First-principles data

According to r2SCAN+U, Li2NiF5 (C2/m) has a largest local moment of 0.89 μ_B, a volume magnetization μ_0M of 0.00 T and an E(lowest non-FM order) − E(FM) of -77 meV per magnetic atom.

According to DFT-r2SCAN, ZnFe3O6 (R3) has a largest local moment of 3.75 μ_B, a volume magnetization μ_0M of 0.12 T and an E(lowest non-FM order) − E(FM) of -256 meV per magnetic atom.

According to r2SCAN+U, Sr2NdFe3O9 (P-3c1) (remark: 4f moments left out) has a largest local moment of 3.75 μ_B, a volume magnetization μ_0M of 0.00 T and an E(lowest non-FM order) − E(FM) of -26 meV per magnetic atom.

At the DFT-PBE level, Gd2CCl2 (P-3m1) shows a largest local moment of 6.88 μ_B, a volume magnetization μ_0M of 1.30 T and an E(lowest non-FM order) − E(FM) of 0.0 meV per magnetic atom.